the reaction CH3NCH* → CH3N* + CH* on Al/Ni-terminated NiAl(110) by RPBE//rev-vdW-DF2 (remark: not checked against measurements) -> reaction energy (each species adsorbed separately) -0.15 eV
reaction cyclo[C(CHC)CHCHCHCH]* → CHCHCHC(CH)CHC* on Ru(0001) precovered with 3.9 O per nm², supercell area of 1.02 nm² by rev-vdW-DF2 (remark: not checked against measurements; the layer rearranges into a higher form than its reference, and a lower one may exist) -> reaction energy (each species adsorbed separately) 0.64 eV
(110) facet of CuCl, ligand transfer Cl* + H(Me2amd) → Me2amd* + HCl (Me2amd = N,N'-dimethylacetamidinate), which hands Me2amd to a top Cu atom (originally bonded to 3 Cl), 1.60 nm² supercell by rev-vdW-DF2//r2SCAN+rVV10 (remark: not checked against measurements; the product has a lower form; the whole slab distorted, so it may not be the real surface) -> reaction energy (from the separated reactants to the separated products) 0.25 eV, desorption energy of the gaseous product 0.30 eV
the reaction MoF2* + H* → MoF* + HF* on Si-terminated hexagonal MoSi2(10-11) by optB88-vdW//rev-vdW-DF2 (remark: this method puts whole depositions too far uphill) -> reaction energy (each species adsorbed separately) 0.98 eV
W(110)-mediated fragmentation of Zn(C2H5)* into Zn* and C2H5* by r2SCAN+rVV10//rev-vdW-DF2 (remark: this method puts whole depositions too far uphill) -> reaction energy (each species adsorbed separately) -0.85 eV
reaction Al(N(CH3)2)2(EtCp)* → Al(N(CH3)2)(EtCp)* + N(CH3)2* on Al/Ir-terminated IrAl(110) by optB88-vdW//rev-vdW-DF2 (remark: this method puts whole depositions too far uphill) -> reaction energy (each species adsorbed separately) 0.04 eV
decomposition of adsorbed Ta(NH3)Br5 to adsorbed Ta(NH3)Br4 and adsorbed Br on the nitrogen-terminated (10-11) face of ε-TaN by rev-vdW-DF2 (remark: this method puts whole depositions too far uphill) -> reaction energy (each species adsorbed separately) -3.50 eV
amorphous SiO2 with 4.1 OH per nm², reaction O-H* + HfCl4 → O-HfCl3* + HCl at a full inhibitor layer of (3-aminopropyl)triethoxysilane (bound by APTES + H* → SiC7H18NO2* + C2H6O; 1.4 per nm²), 1.45 nm² cell by HSE06-D3(BJ)//r2SCAN+rVV10 (remark: not checked against measurements; one patch of a glass that a learned potential made; the slab has a lower form) -> reaction energy (from the separated reactants to the separated products) -0.68 eV